Computed values

1. cubic MoRu (Pm-3m): HSE12 calculated band gap Eg 0.00 eV [measured: Mo0.5Ru0.5 (alloy): band gap = 0 eV (a metal, no gap)]
2. Pb3Hg2Se2Te3 (R3m): BLYP electronic DOS in a window of about ±0.2 eV centered on the Fermi energy 0.220 states/eV per atom
3. tetragonal Y2Sc2Ge2N (I4/mmm): PET-OMat-S (machine-learned potential) incompressibility 88 GPa
4. orthorhombic AcLuS3 (Cmcm): r2SCAN volume per atom 24.8 A^3/atom
5. D022 VNi3, +3.38% shear strain between [100] and [001]: PBEsol minimum optical phonon frequency ω_min at the Γ point (imaginary modes negative) 205.7 cm^-1
6. monoclinic Ti2NbC (C2/m): optB88-vdW (remark: doubtful: it includes the strain energy of another functional's geometry) enthalpy of formation -0.49 eV per atom
7. monoclinic Y6C3Se2S (C2/m), at 1.5 GPa: PBEsol electronic DOS in a window of about ±0.4 eV centered on the Fermi energy 0.155 states/eV per atom
8. Mo2Ru2CN (Imm2): PBEsol (remark: without LO-TO splitting) maximum zone-center phonon frequency (no LO-TO splitting) 647 cm^-1
9. tetragonal Al2SnS (I-42d): PBEsol incompressibility 56 GPa
10. tetragonal SrGaAlSe4 (P4/nbm): MS-PBEl enthalpy of formation -1.20 eV per atom
11. orthorhombic V6MoRh (Cmmm): HISS volume per atom 13.2 A^3/atom
12. monoclinic RbK2TlBr4 (P2/m): PBEsol εs 8.3
13. cubic MgNiSb (F-43m), on the lattice of InNiSb: WC calculated band gap Eg 0.00 eV
14. PtTe2 (P-3m1), +0.5% uniaxial strain along [11-20]: PBEsol (remark: without LO-TO splitting) maximum zone-center phonon frequency (no LO-TO splitting) 170 cm^-1
15. orthorhombic Ba2Au3Pb (Pmm2): HSE06 electronic DOS in a window of about ±0.2 eV centered on the Fermi energy 0.308 states/eV per atom
16. monoclinic Li3PSe3S (Cm): r2SCAN directionally averaged hole effective mass (harmonic mean) 1.104 mₑ